With MACE-MPA-0 (machine-learned potential), we obtain for monoclinic La4CuAlO8 in No. 12 (biaxial ε_∥ = -2.4%, (010) plane) a mean atomic volume of 13.5 A^3/atom.
Calculations on NiAu7 in Fm-3m with DFT (PBE) yield a lowest zone-centre optic mode frequency (negative when imaginary) of 34.69 1/cm.
With AM05, we obtain for cubic Ba2AgSb in No. 225 (remark: without LO-TO splitting) a highest phonon wavenumber at q = 0 (without LO–TO splitting) of 94 1/cm.
With vdW-DF, we obtain for a 2D sheet of GeBi2Te4 (constrained to the MnBi2Te4 lattice) a CBM depth below vacuum of 3.96 eV.
Calculations on rhombohedral ordered Hg0.5Zn0.5Se0.5Te0.5 in No. 160 with DFT (PBEsol) yield an incompressibility of 51 GPa.
Calculations on Hf2TiN3 in Immm (+1.6% biaxial strain in the (001) plane) with DFT (r2SCAN) yield an electronic DOS in a window of about ±0.2 eV centered on the Fermi energy of 0.389 states/eV per atom.
Calculations on orthorhombic ScVSiGe in No. 26 (biaxial ε_∥ = -1.6%, (100) plane) with PET-MAD-S 1.6 (machine-learned potential) yield a strain energy E_s of 5.839 meV atom⁻¹ and a mean in-plane normal stress in the tension-positive convention of -3.749 GPa.
Calculations on cubic Cs2AgYI6 in No. 225 with SevenNet-l3i5 (machine-learned potential) yield a mean atomic volume of 45.3 A^3/atom.